DFT results

[r²SCAN] Ni1 Pd7 (space group Fm-3m): a = 7.746 angstrom, ρ = 11.48 g/cm^3, nearest-neighbor distance averaged over all atoms = 2.739 angstrom
[r²SCAN] Ag2 Rh1 Ti1 (space group I4/mmm): a = 3.747 angstrom, cell parameter along the c axis = 8.914 angstrom, ρ = 9.726 g/cm^3, nearest-neighbor distance averaged over all atoms = 2.650 angstrom, minimum first-shell distance around Ag = 2.650 angstrom, longest Ag bond length in the first coordination shell = 2.911 angstrom
[HSE06] Pb2SeTe (space group Pmm2): a = 4.480 angstrom, lattice constant b = 6.357 angstrom, cell parameter along the c axis = 4.580 angstrom, ρ = 7.904 g/cm^3, nearest-neighbor distance averaged over all atoms = 3.059 angstrom, minimum first-shell distance around Pb = 2.964 angstrom
[HSE06+D3] Bi1 C2 O3 (space group C2/m): a = 10.14 angstrom, lattice constant b = 7.908 angstrom, cell parameter along the c axis = 4.313 angstrom, ρ = 5.439 g/cm^3, nearest-neighbor distance averaged over all atoms = 1.534 angstrom, lattice angle β of the conventional cell = 97.01 degrees
[r²SCAN] Ag2 Au2 Ca1 (space group I4/mmm): a = 3.994 angstrom, cell parameter along the c axis = 13.35 angstrom, ρ = 10.13 g/cm^3, nearest-neighbor distance averaged over all atoms = 2.830 angstrom
[r²SCAN] Ga1 Ir1 Ru1 V1 (space group F-43m), under an applied pressure of 4.5 GPa: a = 5.980 angstrom, ρ = 12.86 g/cm^3, nearest-neighbor distance averaged over all atoms = 2.589 angstrom, minimum first-shell distance around V = 2.589 angstrom, longest V bond length in the first coordination shell = 2.589 angstrom, ΔV/V_0 = -1.666 %
[r²SCAN] As1 B2 Sb1 (space group R3m), (0001) plane strained biaxially by +1.6%: a = 3.615 angstrom, cell parameter along the c axis = 17.39 angstrom, ρ = 5.524 g/cm^3, nearest-neighbor distance averaged over all atoms = 2.137 angstrom, minimum first-shell distance around As = 2.063 angstrom, longest As bond length in the first coordination shell = 2.188 angstrom
[r²SCAN+rVV10] GeSb2Te4 (space group R3m), +1% biaxial strain in the (0001) plane: a = 4.265 angstrom, cell parameter along the c axis = 42.51 angstrom, ρ = 6.150 g/cm^3, nearest-neighbor distance averaged over all atoms = 2.973 angstrom, minimum first-shell distance around Sb = 2.992 angstrom, longest Sb bond length in the first coordination shell = 3.180 angstrom [experiment: unstrained GeSb2Te4 (stable, layered, R-3m): density 6.467 g/cm³ (calculated from lattice parameters)]